RPBE//rev-vdW-DF2 run on OOH adsorbed on Rh(111) precovered with 3.0 PF3 per nm², 1.01 nm² cell (remark: the same calculation in rev-vdW-DF2 missed its lab check on clean surfaces; an adsorbed state may be short-lived) finished: formation energy (against H2O(g) and H2(g)) = 3.76 eV
rev-vdW-DF2 run on MoCp(NO) adsorbed on Mo(111) (remark: this method missed its lab check; some starts fell apart, so it may be short-lived) finished: formation energy (against Mo(s), CH4(g), NH3(g), H2O(g) and H2(g)) = 4.71 eV
HSE06 hybrid DFT run on V on Si's site near the interface of SiO2 on the polar faces of 4H-SiC, 1.3 Å into the 4H-SiC from interface 2, the C face, (000-1), of 4H-SiC against SiO2, at a site bonded to 4 C, Fermi level at the VBM of 4H-SiC, against bcc V and Si (remark: one site in one model; includes a wider rearrangement of the stack; not converged with the cell's size; a hybrid's energy for a metal is a doubtful reference; not checked against measurements) finished: formation energy (charge -2) = 7.41 eV, formation energy (charge -3) = 10.77 eV
r2SCAN meta-GGA run on interstitial oxygen near the interface between amorphous Al2O3 and the underlying amorphous InGa3Zn2O8, 5.8 Å into the amorphous InGa3Zn2O8 from interface 1, bonded to 1 O at charge +2, bonded to 1 Ga + 2 In + 1 Zn at charge -2, Fermi level at the VBM of amorphous InGa3Zn2O8, against O2 molecules (remark: one site in one model; the defect moves or rebonds away from this site; not checked against measurements) finished: formation energy (charge 0) = 0.79 eV
HSE06 hybrid DFT run on F at an interstitial site in amorphous Ga-Zn oxide (Ga:Zn = 1:1 at. ratio), site where it relaxes to a fluoride ion in the -1 charge state, F coordinated to Ga (1.85 Å) and Zn (2.06 Å), Fermi level at the CBM, relative to ½F2 (remark: a learned potential made the glass; not checked against measurements; one site in one model) finished: formation energy (charge -1) = -3.52 eV
RPBE//rev-vdW-DF2 run on Ti(CH3)Cp2 adsorbed on Si-terminated TiSi(210) (axes b < c < a) (remark: the same calculation in rev-vdW-DF2 missed its lab check) finished: formation energy (against Ti(s), CH4(g) and H2(g)) = 12.68 eV
r2SCAN meta-GGA run on O_i near the interfaces of the HfO2/SiO2/Si(001) stack, 0.9 Å into the amorphous HfO2 from interface 2, the first interface of SiO2 with HfO2, bonded to 1 Hf + 1 O + 1 Si at charge 0, bonded to 1 Hf + 2 Si at charge -2, Fermi level at the VBM of Si, against O2 molecules (remark: one site in one model; includes a wider rearrangement of the stack; the defect moves or rebonds away from this site; not converged with the cell's size; its depth differs with its charge; not checked against measurements) finished: formation energy (charge -2) = -1.84 eV
optB88-vdW//rev-vdW-DF2 run on AlH(CH3) on Al/Sc-terminated Al3Sc(111) in the presence of preadsorbed bromine (8.6 × 10¹⁴ atoms/cm²), slab cell with a surface area of 1.16 nm² (remark: the same calculation in rev-vdW-DF2 missed its lab check on clean surfaces; an adsorbed state may be short-lived) finished: formation energy (against Al(s) and CH4(g)) = 0.34 eV, change in adsorption energy from the clean surface (positive if weaker) = 0.79 eV
optB88-vdW//rev-vdW-DF2 run on atomic boron adsorbed on iridium (100) (remark: the same calculation in rev-vdW-DF2 missed its lab check) finished: formation energy (against BH3(g) and H2(g)) = -2.25 eV
HISS run on O vacancy near the interface of ZrO2 on SiO2 on Si(001), 1.7 Å into the amorphous SiO2 from interface 3, the second interface of SiO2 with ZrO2, at a site bonded to 2 Si, Fermi level at the VBM of Si, against O2 molecules (remark: one site in one model; includes a wider rearrangement of the stack; not converged with the cell's size; not checked against measurements) finished: formation energy (charge +2) = 5.56 eV
rev-vdW-DF2 run on atomic H adsorbed on Si-terminated CoSi2(111) precovered with 1.3 iPr-amd per nm², 1.49 nm² cell, iPr-amd: N,N'-diisopropylacetamidinate (remark: this method missed its lab check on clean surfaces) finished: formation energy (against H2(g)) = -0.35 eV
r2SCAN+rVV10//rev-vdW-DF2 run on cyclic adsorbate cyclo[C(O)CH2CH2CHCHCH2CH2CH] on a Pt(111) slab (remark: the same calculation in rev-vdW-DF2 missed its lab check) finished: formation energy (against H2O(g), CH4(g) and H2(g)) = 7.43 eV